First-principles data

We ran optB88-vdW//rev-vdW-DF2 on the reaction CH3N(C)CH* → CH3NC* + CH* on Ru(0001) (remark: the same calculation in rev-vdW-DF2 missed its lab check) and found that its activation barrier from the adsorbed reactant is 0.43 eV.
We ran DD-PBE0 on one Cl atom replacing one O atom in a-Ga2O3 (on a threefold-coordinated O site with Ga neighbors at 1.81, 1.87 and 1.92 Å in the pristine host) (remark: a learned potential made the glass; not checked against measurements; one site in one model) and found that its reaction energy of filling the O vacancy (negative if favourable) (from ½Cl2, charge 0 when empty and +1 when filled, Fermi level at the conduction band minimum) is 1.08 eV and its reaction energy of filling the O vacancy (negative if favourable) (from ½Cl2, charge +2 when empty and +1 when filled, Fermi level at the conduction band minimum) is -1.07 eV.
When a top Zn atom (originally bonded to 4 F and 1 O) carrying 2 NMe2 (the surface has 2 F fewer) on fluorinated wurtzite ZnO (10-10) surface with an F coverage of 11.9 nm⁻² (lateral cell area of 1.34 nm²) is calculated with r2SCAN+rVV10 (remark: the surface is metastable, as it has a lower form), the Bader charge of the Zn atom is 1.24 e, the total Bader charge of the ligands is -0.92 e, the outward displacement of the Zn atom is 0.35 Å, the length of the Zn atom's shortest bond to the surface is 2.07 Å and the number of the Zn atom's remaining bonds to the surface is 2.
When the surface reaction CC(O)CO_ads → CCO_ads + CO_ads over Mo(111) is calculated with rev-vdW-DF2 (remark: not checked against measurements), the reaction energy (each species adsorbed separately) is -0.69 eV.
When polar orthorhombic (Pca21) Hf0.5Zr0.5O2 with Ce on 6.25% of the cation sites ((001) film at 0% biaxial strain, one quasi-random Hf15Zr15Ce2O64 cell, single domain, axis 1 the long one and 3 along the polarization as counted from fluorite) is calculated with r²SCAN (remark: not checked against measurements), the elastic constant C11 is 356 GPa, the elastic constant C22 is 393 GPa, the elastic constant C33 is 387 GPa, the elastic constant C23 is 132 GPa, the elastic constant C13 is 108 GPa and the elastic constant C12 is 140 GPa.
When a Zr atom (in C16H42N4Zr; bonded to 4 N, and to O of the surface) of reacted Zr(NEt2)4 (turned into C16H42N4Zr (with H2 from the slab, on O)) on α-cristobalite SiO2(101) with 4.9 single silanols per nm² (coverage 0.61 per nm²) is calculated with PBEsol ΔSCF on r2SCAN+rVV10 geometries (remark: its lab check passed, but had no case like this; its calibration, in a metal, may not carry over; other products may be lower; less sure for a transition metal in a compound), the core-level Zr 3d5/2 binding energy (from the vacuum level of the adsorbate-free surface, calibrated to one measured line) is 186.56 eV.
When dysprosium-doped tetragonal ZrO2 (space group P42/nmc) with Dy on 6.25% of its cation sites and compensating vacancies on 1.56% of its O sites (cell and ions relaxed to zero stress, single Zr30Dy2O63 SQS cell) is calculated with GGA-PBEsol (remark: not checked against measurements), the shortest edge of the pseudocubic cell is 5.085 Å, the middle edge of the pseudocubic cell is 5.093 Å and the longest edge of the pseudocubic cell is 5.160 Å.
When C_Sn in rutile SnO2 (neutral defect, carbon relaxed off-site into a vacancy–interstitial-like configuration, averaged over crystal directions) is calculated with HSE06 (partly with r2SCAN force constants) + T-matrix and Boltzmann transport (remark: the same calculation in r2SCAN missed its lab check), the lattice thermal conductivity at 300 K (1e17 defects/cm³) is 47.6 W/(m K), the lattice thermal conductivity at 300 K (1e18 defects/cm³) is 46.9 W/(m K), the lattice thermal conductivity at 300 K (1e19 defects/cm³) is 41.3 W/(m K), the lattice thermal conductivity at 300 K (1e20 defects/cm³) is 23.8 W/(m K) and the lattice thermal conductivity at 300 K (1e21 defects/cm³) is 8.57 W/(m K).